Task: estimate the r2SCAN result for an O atom (bonded to 4 In; to 3 In and 1 Ga without the defect; 3.62 Å from the defect) at an O vacancy holding one H (charge +1; as H on metal; the missing O was bonded to 3 In; nearest metals In at 2.2 Å, In at 2.5 Å, In at 2.6 Å, In at 2.8 Å and Ga at 3.0 Å) in amorphous In-Ga mixed oxide with a molar In-to-Ga ratio of 3:1 (remark: not checked against measurements; a learned potential made the glass; without the cell's charged background, about 0.2 eV higher per unit of positive charge; with the core hole its sign may differ).
Answer: initial-state O 1s core-level shift (CLS) from the mean O binding energy in the defect-free film 0.11 eV and initial-state contribution to the O 1s binding energy shift, referenced to the same atom with no defect present 0.13 eV